First-principles data

r2SCAN+rVV10 run on monoclinic UPaK2Se4 [P2/m] finished: states at Fermi level with spin-orbit coupling = 0.40 per eV per atom
r2SCAN run on monoclinic IrBa2Ge2 [C2/m] finished: states at Fermi level with spin-orbit coupling = 0.41 per eV per atom
r2SCAN run on monoclinic Co3HfSi2 [C2/m] finished: states at Fermi level with spin-orbit coupling = 0.41 per eV per atom, cohesive energy with spin-orbit coupling = 5.43 eV/atom
r2SCAN run on cubic MoW3 [Fm-3m] finished: states at Fermi level with spin-orbit coupling = 0.45 per eV per atom
r2SCAN run on TaNiSi [Pnma] finished: states at Fermi level with spin-orbit coupling = 0.53 per eV per atom, cohesive energy with spin-orbit coupling = 6.29 eV/atom
r2SCAN run on orthorhombic Au2Cu2Pd [Cmc2_1] finished: states at Fermi level with spin-orbit coupling = 0.33 per eV per atom
r2SCAN+rVV10 run on rhombohedral VU3K3Se8 [R-3m] finished: states at Fermi level with spin-orbit coupling = 0.27 per eV per atom
r2SCAN run on Sr3Au9Ga2 [Immm] finished: states at Fermi level with spin-orbit coupling = 0.35 per eV per atom